Simulation summary

r²SCAN predicts that the potassium sodium zirconium fluoride KNaZrF<sub>6</sub> [P4/nmm, No. 129] has an enthalpy of formation of -3.65 eV/atom.
GGA-PBE gives the lithium vanadium fluoride Li<sub>2</sub>V<sub>5</sub>F<sub>12</sub> [P2, No. 3] a magnetic moment per atom of 0.47 μ_B/atom.
HSE predicts that the K-Zn-Bi compound K<sub>2</sub>ZnBi<sub>2</sub> [Ibam, No. 72] has a computed E<sub>gap</sub> of 0.52 eV.
r²SCAN gives the Lu-Mo-Al compound LuMo<sub>2</sub>Al<sub>4</sub> [I4/mmm, No. 139] a mean atomic volume of 16.9 Å3/atom.
r²SCAN gives Co3O5(OH) [Pmn21] an enthalpy of formation of -1.16 eV/atom.
r²SCAN gives Pb<sub>2</sub>La<sub>6</sub>CN [Fm-3m, No. 225] a crystal density of 7.59 g/cm³, a formation energy with respect to competing phases of -2 meV per atom, a cohesive energy of 5.00 eV/atom and a DOS(E<sub>F</sub>) of 0.58 per eV per atom.
r2SCAN+rVV10 gives Zn<sub>4</sub>Cs<sub>3</sub>Sb<sub>5</sub>O<sub>18</sub> [P321, No. 150] a shear elastic modulus of 24 GPa and a modulus of elasticity in tension of 63 GPa.
r²SCAN predicts that the manganese iron gallium nitride Mn<sub>6</sub>FeGaN<sub>2</sub> [Fm-3m, No. 225] has a maximum local magnetic moment of 3.03 Bohr magnetons, a volume magnetization μ<sub>0M</sub> of 0.00 T, an abs((N_↑ − N_↓)/(N_↑ + N_↓)) at E<sub>F</sub> of 0.0 % and a FM stabilisation energy against the most favourable competing order of -10 meV per magnetic atom.
PBE0 predicts that the strontium calcium hafnium oxide SrCaHf<sub>2</sub>O<sub>6</sub> [R3, No. 146] has a magnetic moment per atom of 0.00 μ_B/atom.
GGA-PBE predicts that hafnium silicon telluride (HfSiTe) [P4/nmm, No. 129] has a crystal density of 7.95 g/cm³, a formation energy with respect to competing phases of -19 meV per atom, a cohesive energy of 5.17 eV/atom and a DOS(E<sub>F</sub>) of 0.24 per eV per atom. Experimentally, it has a density of 8.47 g/cm³ (calculated from lattice parameters).
r²SCAN gives TiLi<sub>2</sub>GeO<sub>5</sub> [P1, No. 1] a bulk modulus B of 76 GPa.
r2SCAN+U gives the calcium vanadium oxide CaVO<sub>2</sub> [R-3m, No. 166] a maximum local magnetic moment of 2.20 Bohr magnetons, a volume magnetization μ<sub>0M</sub> of 0.00 T and a FM stabilisation energy against the most favourable competing order of -129 meV per magnetic atom.
DD-RSH-CAM with spin-orbit coupling gives the rubidium gallium hydride RbGaH<sub>2</sub> [Pnma, No. 62] a computed E<sub>gap</sub> of 2.71 eV.
r²SCAN predicts that the lithium lanthanum rhodium oxide LiLaRhO<sub>4</sub> [I4/mcm, No. 140] has a maximum local magnetic moment of 1.47 Bohr magnetons, a volume magnetization μ<sub>0M</sub> of 0.00 T and a FM stabilisation energy against the most favourable competing order of -20 meV per magnetic atom.
r²SCAN predicts that the lanthanum lutetium sulfide LaLu<sub>3</sub>S<sub>6</sub> [P2<sub>1</sub>/m, No. 11] has a bulk modulus B of 79 GPa.
r2SCAN+rVV10 gives PdSeS [Pc] a crystal density of 5.86 g/cm³, a formation energy with respect to competing phases of 13 meV per atom and a cohesive energy of 3.72 eV/atom.